Formula, Case, Method, Remark, Se 3d5/2 BE shift from Se with 2 bonded H neighbors in H2Se vapor (WF of the adsorbate-free surface added) [eV]
bare Rh(111), "Se atom (bonded to 3 Rh of the surface) of reacted H2Se (split into Se (on Rh) and 2 × H (on Rh)), coverage 1.01 per nm²", PBEsol ΔSCF on r²SCAN+rVV10 geometries, not checked against measurements; other products may be lower, -2.95